Calculated properties

AlBN2 (P3m1), 4 GPa by HSE06+BSE → refractive index n at 589 nm with electron-hole interaction 2.262
Rb2Zn2OSeS (Cm) by PBEsol → me* 0.23 m₀